Q: What does HSE06 on r2SCAN geometries give for the 24 Ga atoms in amorphous InGaZnO4 of low density (5.53 g/cm³) (defect-free, quenched sample 7) (remark: such values missed their lab check; a learned potential made the glass)?
A: The mean size of the quadrupole coupling C_Q of ⁷¹Ga (over all) is 18.2 MHz, the mean size of the quadrupole coupling C_Q of ⁷¹Ga (over the 18 bonded to 4 O) is 18.6 MHz and the mean size of the quadrupole coupling C_Q of ⁷¹Ga (over the 5 bonded to 5 O) is 14.3 MHz.